Calculated properties

| compound | space group | functional | result |
|---|---|---|---|
| SrU2O6 | P3112 | r2SCAN | formation energy from the elements -3.52 eV/atom |
| AlLu3O6 | R-3 | r²SCANh | computed band gap 5.91 eV |